First-principles data

La3MgIn3 [C2/m] by r²SCAN => volume 31.2 Å³ per atom
C16H32In2N4 [P-1] by r²SCAN+rVV10 => volume 9.1 Å³ per atom
Na3Y2USe6 [C2/m] by r²SCAN+rVV10 => volume 25.7 Å³ per atom
SrFeCoP2 [I-4m2] by r²SCAN => volume 16.3 Å³ per atom
LaMg8Sb6 [R-3] by r²SCAN+rVV10 => volume 27.3 Å³ per atom
Zr3Ru2IrGa3 [P-62m] by r²SCAN => volume 16.9 Å³ per atom
Ba5In4Po4S7 [Imm2] by r²SCAN+rVV10 => volume 32.4 Å³ per atom
Ti4Pd3Zn2 [P-3m1] by r²SCAN => volume 15.5 Å³ per atom
Ac2C2I [C2/c] by r²SCAN+rVV10 => volume 26.0 Å³ per atom
CrPt6Au [P4/mmm] by r²SCAN => volume 15.3 Å³ per atom
Ba2Ru2Si2C [C2/m] by r²SCAN => volume 22.4 Å³ per atom
Ba2Ca6Ir [Fm-3m] by r²SCAN => volume 43.4 Å³ per atom
HfVGaN [P-3m1] by r²SCAN => volume 13.8 Å³ per atom
CaIr2Zn4 [I4/mmm] by r²SCAN => volume 15.6 Å³ per atom
Mg2CuAu [Fm-3m] by r²SCAN => volume 16.3 Å³ per atom
YbRuIrSi2 [I-4m2] by r²SCAN => volume 16.4 Å³ per atom